Within r2SCAN, Y on Si's site in 4H-SiC (P63mc) (4H polytype, quasi-cubic (k) Si site, neutral, 1 unpaired electron) (remark: rough, as its electronic state depends on the k-points) is found to have an yttrium–carbon distance for the 2 closest carbon neighbors of 2.21 Å, a force constant k of the Y–C stretch (2 nearest C atoms) of 11.2 eV/Å², a separation between yttrium and its 3rd closest neighbouring carbon atom of 2.22 Å, a k_stretch(Y–C) for the 3rd nearest C of 9.7 eV/Å², a distance between Y and its 4th closest C neighbour of 2.25 Å and an Y–C stretching force constant for the 4th nearest C atom of 9.5 eV/Å².